Simulation summary

K2TeBrF6 (space group Fm-3m) was studied in optB88-vdW, where its density of electronic states g(E) within roughly 0.2 eV on either side of the Fermi level equals 0.418 states/eV per atom.

Within mBJ, Al2 Ga1 In1 O6 (space group P-3m1, trigonal) is found to have an average electron effective mass of 0.38 mₑ.

rock-salt GaN (space group Fm-3m) was studied in SCAN, where its relative energy vs. the wurtzite polymorph equals 467.8 meV atom⁻¹.

Within DFT (LDA), Ba1 Ca1 O1 Se1 (space group P4/mmm, tetragonal) (at 4.5 GPa) (remark: doubtful) is found to have an orientationally averaged effective hole mass (harmonic average) of 0.996 mₑ.

Within PET-OMat-S (machine-learned potential), Ga1 In2 N5 Sc2 (space group R3m, rhombohedral) (+3% uniaxial strain along [0001], other dimensions held) is found to have an E(ε) − E(0) of 11.53 meV atom⁻¹ and a uniaxial stress (tension positive) of 10.37 GPa.

Within optB88-vdW, Mo1 S3 Se3 W2 (space group Cm, monoclinic) (+1.6% biaxial strain in the (001) plane) is found to have a theoretical min. direct gap of 1.487 eV.

Within DFT-PBE, F4 I1 N1 Sn2 (space group Pmmm, orthorhombic) is found to have a V/N of 24.2 Å3/atom.

Ge3 Ir4 Ni4 Si5 (space group Pm, monoclinic) (+1.8% shear strain between [100] and [001]) was studied in DFT-PBE, where its density of electronic states g(E) within roughly 0.4 eV on either side of the Fermi level equals 0.338 states/eV per atom.